First-principles data

[DFT (r2SCAN)] LiYSe (space group R3̄m, no. 166): energy width ΔE of the transparent range above the lowest plasmon resonance = 0.32 eV, hyperbolic window width ΔE = 0.14 eV, chroma C* = 4, CIE 1976 lightness (L*) = 64, a* value = 1, b* component in CIE L*a*b* color space = 4
[DFT (r2SCAN)] Sr₂CaPd₃P₃ (space group P6̄2m, no. 189): energy width ΔE of the transparent range above the lowest plasmon resonance = 0.00 eV, hyperbolic window width ΔE = 0.58 eV, chroma C* = 3, CIE 1976 lightness (L*) = 72, a* value = -1, b* component in CIE L*a*b* color space = 3
[r2SCAN+rVV10] NaC8 (space group R3m): energy width ΔE of the transparent range above the lowest plasmon resonance = 1.06 eV, hyperbolic window width ΔE = 1.65 eV, chroma C* = 79, CIE 1976 lightness (L*) = 80, a* value = -14, b* component in CIE L*a*b* color space = 78
[r2SCAN+rVV10] Hg₃SbF₆ (space group P3̄m1, no. 164): energy width ΔE of the transparent range above the lowest plasmon resonance = 2.09 eV, hyperbolic window width ΔE = 3.15 eV, chroma C* = 7, CIE 1976 lightness (L*) = 83, a* value = -1, b* component in CIE L*a*b* color space = 7
[r2SCAN+rVV10] Ag₆ClF₂ (space group P3̄m1, no. 164): energy width ΔE of the transparent range above the lowest plasmon resonance = 0.25 eV, hyperbolic window width ΔE = 0.74 eV, chroma C* = 33, CIE 1976 lightness (L*) = 50, a* value = 33, b* component in CIE L*a*b* color space = -3
[DFT (r2SCAN)] Sc₄CI₅ (space group C2/m, no. 12): energy width ΔE of the transparent range above the lowest plasmon resonance = 0.00 eV, hyperbolic window width ΔE = 0.26 eV, chroma C* = 3, CIE 1976 lightness (L*) = 50, a* value = 0.00, b* component in CIE L*a*b* color space = -3
[r2SCAN+rVV10] KBa(BH4)2 (space group R-3m): energy width ΔE of the transparent range above the lowest plasmon resonance = 4.55 eV, hyperbolic window width ΔE = 0.43 eV, chroma C* = 51, CIE 1976 lightness (L*) = 57, a* value = 14, b* component in CIE L*a*b* color space = 49
[r2SCAN+rVV10] CsCu3S3 (space group P-62m): energy width ΔE of the transparent range above the lowest plasmon resonance = 1.54 eV, hyperbolic window width ΔE = 1.48 eV, chroma C* = 60, CIE 1976 lightness (L*) = 60, a* value = 12, b* component in CIE L*a*b* color space = 59
[DFT (r2SCAN)] Li₂MgCd (space group F4̄3m, no. 216): energy width ΔE of the transparent range above the lowest plasmon resonance = 0.00 eV, hyperbolic window width ΔE = 0.00 eV, chroma C* = 50, CIE 1976 lightness (L*) = 72, a* value = 46, b* component in CIE L*a*b* color space = -19
[r2SCAN+rVV10] Sr₅Au₄Te₃ (space group P3̄m1, no. 164): energy width ΔE of the transparent range above the lowest plasmon resonance = 0.00 eV, hyperbolic window width ΔE = 0.51 eV, chroma C* = 18, CIE 1976 lightness (L*) = 62, a* value = 5, b* component in CIE L*a*b* color space = 17
[r2SCAN+rVV10] YCBr (space group C2/m, no. 12): energy width ΔE of the transparent range above the lowest plasmon resonance = 0.08 eV, hyperbolic window width ΔE = 2.08 eV, chroma C* = 15, CIE 1976 lightness (L*) = 63, a* value = 4, b* component in CIE L*a*b* color space = 14
[r2SCAN+rVV10] YGaO (space group P4/nmm, no. 129): energy width ΔE of the transparent range above the lowest plasmon resonance = 0.00 eV, hyperbolic window width ΔE = 3.46 eV, chroma C* = 1, CIE 1976 lightness (L*) = 86, a* value = 0.00, b* component in CIE L*a*b* color space = 1